We ran r²SCAN+rVV10 on rev-vdW-DF2 geometries on an ordered monolayer of the amine C6H7N (R-NH2 → RNH2*, R = phenyl) on clean copper (100) surface (remark: this kind of calculation missed its lab check; at one density or more, not every molecule is bonded to the surface) and found that its most favourable monolayer density in terms of energy per molecule (of 3.94, 4.51 and 5.26) is 3.94 molecules/nm².
When an O atom (bonded to 3 Ga; 3.64 Å from the defect) at an O vacancy (charge 0; the missing O was bonded to 3 Ga; nearest metals Ga at 1.5 Å, Ga at 1.9 Å, Ga at 2.2 Å, Ga at 3.1 Å and Zn at 3.4 Å) in a-GaZnO (Ga:Zn = 2:1) is calculated with HSE06 on r²SCAN geometries (remark: such values missed their lab check; a learned potential made the glass; includes a lasting rearrangement of the glass), the nuclear quadrupole coupling constant C_Q of ¹⁷O is 6.35 MHz.
We ran TASK on r²SCAN geometries on InSb (F-43m) with Mg on 1.56% of the In sites (2.3×10²⁰ cm⁻³) (periodic array of neutral dopants, at the undoped r2SCAN+rVV10 lattice, no spin-orbit coupling) (remark: the same calculation in HSE06 missed its lab check) and found that its increase in the optical gap ΔE_g,opt (undoped host, rigid bands, equal hole density) is 0.271 eV, its plasma effective mass of holes (undoped host, rigid bands, same carrier density) is 0.352 m_0 and its rigid-band unscreened plasma energy of the pristine host at equal hole density is 0.939 eV.
When amorphous InGaZnO4 (cooled at 3 K/ps) (defect-free) is calculated with HSE06 ΔSCF on r²SCAN geometries (remark: such values missed their lab check; a learned potential made the glass), the Δ(mean ΔBE O 1s − In 3d) vs crystalline In₂O₃, highest among 8 quenched samples is 0.18 eV, the 1σ spread of the change in the mean binding energy difference (O 1s − In 3d) across 8 quenched samples is 0.07 eV, the shift of the mean BE(O 1s) − BE(Zn 2p) versus crystalline ZnO, averaged over 8 quenched samples is -0.29 eV, the change in mean BE difference (O 1s minus Zn 2p) relative to crystalline ZnO, lower extreme of 8 quenched samples is -0.41 eV, the Δ(mean ΔBE O 1s − Zn 2p) vs crystalline ZnO, highest among 8 quenched samples is -0.11 eV and the 1σ spread of the change in the mean binding energy difference (O 1s − Zn 2p) across 8 quenched samples is 0.1 eV.
When an H atom (neighbours Ga at 1.52 Å (which has 3 O); nearest O at 2.35 and 2.57 Å) at an O vacancy holding one H (charge -1; as H on metal; the missing O was bonded to 3 Ga; nearest metals Ga at 2.0 Å, Ga at 2.0 Å, Ga at 2.6 Å, In at 3.2 Å and Ga at 3.3 Å) in a-InGaO (In:Ga = 1:2) is calculated with r²SCAN (remark: such values missed their lab check, which had only other elements; a learned potential made the glass; metals trap two of the electrons, and in HSE06 such forms are almost never as stable as charge +1), the nuclear quadrupole coupling constant C_Q of ²H is 0.086 MHz and the η (EFG) is 0.07.
When thermal ALD, Ni(iPr-dad)2 → O₂ → H₂, Ni on Ni(111) (doses: 10 Pa for 2 s then 100 Pa for 10 s then 100 Pa for 10 s, with 5 s purges, iPr-dad: 1,4-diisopropyl-1,4-diazabutadiene) is calculated with a mean-field microkinetic model on RPBE//rev-vdW-DF2 (worse than guessing on published processes) (remark: this model missed its lab check; the model has no sink for the precursor's carbon, so any that stays limits growth; no growth of Ni; that may be false, as this functional puts deposition too far uphill), the net growth per cycle (GPC) of Ni at 100 °C is 0.00 atoms/nm², the net growth per cycle (GPC) of Ni at 200 °C is 0.00 atoms/nm², the net growth per cycle (GPC) of Ni at 300 °C is 0.00 atoms/nm² and the net growth per cycle (GPC) of Ni at 400 °C is 0.00 atoms/nm².
We ran HSE06 on Si on Hf's site next to Ta on Hf's site in HfO2 in Pca21 (charge -2, spin 1/2, about C1 symmetry, nucleus: O with 2 Hf at 2.01 to 2.21 Å and 1 Ta at 2.09 Å, 2.09 Å from the atom with the most spin) (remark: the electron may be partly the host's own) and found that its Fermi contact hyperfine coupling a_iso of ¹⁷O is 3.31 MHz, its electron–nuclear dipolar coupling constant T for ¹⁷O (A∥ = A_iso + 2T) is -3.17 MHz, its net unpaired spin inside the atomic Voronoi polyhedron is 0.032 electrons and its site-projected net spin of p character (PAW sphere) is 0.003 electrons.
When Si on Hf's site near the interface of monoclinic HfO2(001) on amorphous SiO2 (0.4 Å into the monoclinic HfO2 from interface 2, at a site bonded to 7 O, Fermi level at the VBM of monoclinic HfO2, against Si and hcp Hf) is calculated with HISS (remark: one site in one model; a hybrid's energy for a metal is a doubtful reference; not checked against measurements), the E^f (q = +2) is -0.69 eV and the E^f (q = 0) is 2.96 eV.